Computed values

Within r2SCAN+rVV10, C4H4CuN2O4Re (P21/c) is found to have an E_form of -0.53 eV atom⁻¹.
Within r2SCAN meta-GGA, NaLi5Cl6 (C2/m) is found to have an E_form of -2.06 eV atom⁻¹.
M'-type TbTaO₄ was studied in r2SCAN meta-GGA, where its E_form equals -3.58 eV atom⁻¹.
Ti₅Sn₂Sb (Pbam, No. 55) was studied in r2SCAN meta-GGA, where its E_form equals -0.37 eV atom⁻¹.
Ba₂ZnCl₆ (P2₁/c, No. 14) was studied in r2SCAN+rVV10, where its E_form equals -2.48 eV atom⁻¹.
Within r2SCAN meta-GGA, Cu₂Au₂Ga (C2/c, No. 15) is found to have an E_form of -0.10 eV atom⁻¹.
V4WPt5 (P4/mmm) was studied in r2SCAN meta-GGA, where its E_form equals -0.55 eV atom⁻¹.
Within r2SCAN+rVV10, C₈H₅BrN₂S (P1̄, No. 2) is found to have an E_form of 0.09 eV atom⁻¹.
Within r2SCAN+U, CsUMoO₆ (Imma, No. 74) is found to have an E_form of -2.58 eV atom⁻¹.
Within r2SCAN meta-GGA, YRhAs (P2₁/m, No. 11) is found to have an E_form of -1.23 eV atom⁻¹.
Within r2SCAN meta-GGA, Sc₄Ni₃Si (Pmm2, No. 25) is found to have an E_form of -0.55 eV atom⁻¹.
Within r2SCAN+rVV10, LaYTe₂ (R3̄m, No. 166) is found to have an E_form of -1.70 eV atom⁻¹.
C₁₂H₃₀N₂O₁₄ (P1̄, No. 2) was studied in r2SCAN+rVV10, where its E_form equals -0.45 eV atom⁻¹.
ZrTi₂Ni (Cmcm, No. 63) was studied in r2SCAN meta-GGA, where its E_form equals -0.22 eV atom⁻¹.
Within r2SCAN meta-GGA, CaPdZn3 (Cmcm) is found to have an E_form of -0.38 eV atom⁻¹.
KMn₂InCl₈ (C2/m, No. 12) was studied in r2SCAN+U+rVV10, where its E_form equals -1.59 eV atom⁻¹.